DFT results

Calculations on an In atom (bonded to 5 O at 2.08 to 2.17 Å) in amorphous InGaZnO4 of low density (5.24 g/cm³) (defect-free, quenched sample 1) with HSE06 on r2SCAN geometries (remark: such values missed their lab check, which had only other elements; a learned potential made the glass) yield a quadrupole coupling C_Q of ¹¹⁵In of -222 MHz.